Calculated properties

Compound & System & Functional & Remark & log10(r_net / s⁻¹) per site at 150 °C, competing reactions neglected & log10(r_net / s⁻¹) per site at 250 °C, competing reactions neglected & log10(r_net / s⁻¹) per site at 350 °C, competing reactions neglected \\
\hline
amorphous HfO₂ surface with an OH density of 6.7 nm⁻² & reaction O-H* + HfI4 → O-HfI3* + HI at a full inhibitor layer of butanethiol (bound by BuSH + OH* → C4H9S* + H2O; 3.3 per nm²), less one molecule per cell,, A = 1.19 nm², P = 10 Pa & transition-state theory on ωB97M-V//r²SCAN+rVV10 & not checked against measurements; an unconfirmed saddle; one patch of a glass that a learned potential made; the separated products may be too high; with estimated vibrations & 2.6 & 3.9 & 3.9 \\